Computed values

Crystal & Symmetry & Case & Functional & Result \\
\hline
Zr4Zn3 & P6/mmm & - & r2SCAN & largest atomic magnetic moment 0.18 μB; saturation magnetic polarisation Js 0.00 T; modulus of the electron spin polarization P(EF) 0.00 %; FM stabilisation energy against the most favourable competing order -5 meV per magnetic atom \\
Ba3O2Br(110) slab & P21/m & - & r2SCAN & surface formation energy 0.30 J/m^2 \\
NbCo2B4 & Immm & - & r2SCAN & shear modulus μ 210 GPa; E-modulus 512 GPa \\
MnPd2Cu5 & Pbam & - & r2SCAN & magnetic moment per atom 0.00 μB/atom \\
Rh2Si & Pnma & - & HSE06 & calculated energy band gap 0.00 eV \\
Nb2O3 & C2/c & interstitial Cu & r2SCAN & binding energy Eb of one inserted Cu atom -3.74 eV; ΔV_rel(Cu_i) 10.2 Å^3; total magnetic moment of the cell with one extra Cu atom relative to the pristine cell 0.00 μB \\
Mg4AuHg3 & P4/mmm & - & r2SCAN & density 9.42 g/cm^3; energy above the convex hull of competing phases 1 meV per atom; cohesion energy 1.78 eV/atom; total DOS at the Fermi energy 0.30 per eV per atom \\
GaHf4N3 & P63/mmc & (10-10) surface & r2SCAN & electron work function 3.05 eV \\
UTaC2 & R-3m & - & PBEsol & shear modulus μ 146 GPa; E-modulus 370 GPa \\
Sc2S & R-3m & - & r2SCAN+rVV10 & density 3.31 g/cm^3; energy above the convex hull of competing phases 49 meV per atom; cohesion energy 5.23 eV/atom; total DOS at the Fermi energy 0.70 per eV per atom \\
CuCd2GaSe4 & I-42m & - & r2SCAN+rVV10 & magnetic moment per atom 0.00 μB/atom \\
Mo11OsSi24(101) slab & P1 & - & r2SCAN & surface formation energy 1.77 J/m^2 \\